Computed values

orthorhombic Ge3S2Se (space group Immm) / PET-OMat-S (machine-learned potential) / lowest optical phonon at the zone centre (negative if imaginary) -126.1 cm⁻¹
monoclinic CrMo2Sc (space group P2/m) / DFT-PBE / bulk modulus 178 GPa